Calculated properties

PtNiSi2 (space group Pmn21), (100) surface, 7.0 Å film
functional: DFT (PBEsol)
electron work function: 4.74 eV